Simulation summary

MnCuAu4 (C2/m)
functional: r2SCAN
elastic constant C46: -3.4 GPa

Y2CSe (R3m)
functional: r2SCAN
energy separation ΔE to the next valence band: 0.00 eV

HfTi2As2 (P4/mbm)
functional: r2SCAN
Im ε_inter at ħω = 3 eV: 14
Im ε_inter at ħω = 5 eV: 9.9

Ca2RhPt4Ge3 (P-4m2)
functional: r2SCAN
free-carrier plasma frequency: 3.17 eV
vF,rms: 3.65 ×10⁵ m/s
ρλ: 19.0 ×10⁻¹⁶ Ω m²
minimum plasma energy ħω_p: 2.02 eV
maximum plasma frequency: 3.61 eV
product of bulk resistivity and mean free path (ρ0λ) along the optimal axis: 14.8 ×10⁻¹⁶ Ω m²

Ag4GaTe5 (I4/m)
functional: r2SCAN+rVV10
optical dielectric constant (real part, 633 nm): -1.1
Im(ε) at 633 nm: 7.2

LaIn6Bi (Cmmm)
functional: r2SCAN
La 5d PDOS at EF (states/eV/La atom): 0.71
La 4f PDOS at EF (states/eV/La atom): 0.14
In 5s PDOS at EF (states/eV/In atom): 0.10
In 5p PDOS at EF (states/eV/In atom): 0.34
Bi 6s PDOS at EF (states/eV/Bi atom): 0.067
Bi 6p PDOS at EF (states/eV/Bi atom): 0.37

ZrNi6Ge6 (P6/mmm)
functional: r2SCAN
optical dielectric constant (real part, 633 nm): 6.1
Im(ε) at 633 nm: 24

Ni2RhB (Cmcm)
functional: r2SCAN
width of the hyperbolic region: 0.00 eV
average imaginary part of the interband relative permittivity (800–2500 nm): 67